First-principles data

| crystal | symmetry | method | remark | result |
|---|---|---|---|---|
| Mg$_4$IrPt$_3$ | P4/mmm, #123 | r²SCAN | - | real part ε$_1$ of the complex permittivity for 633 nm light -14; absorptive part ε$_2$ of the complex permittivity for 633 nm light 20 |
| Ir$_3$In$_4$ | R-3m, #166 | r²SCAN | metallic, and in good metals electrons carry most of the heat | bulk modulus divided by modulus of rigidity 2.77; longitudinal speed of sound 4.22 km/s; shear-wave speed c$_s$ 2.09 km/s; average acoustic velocity 2.34 km/s; Debye temp. 263 K; minimum lattice thermal conductivity κ$_{min}$ 0.67 W m-1 K-1 |